Formula; Space group; System; Theory; Remark; (-2/-3) triple acceptor level above the valence band [eV]; (-2/-3) triple acceptor level below the conduction band [eV]
β-Ga2O3; C2/m, no. 12; vacant Ga site complexed with O-site S, on the Ga site with 4 O neighbours at a mean 1.84 Å and the O site with 3 Ga neighbours at a mean 1.91 Å, net spin 1 μB at charge -2 and 0 μB at charge -3; HISS; "one charge is never the lowest (negative U); this method missed its lab check"; 3.63; 1.76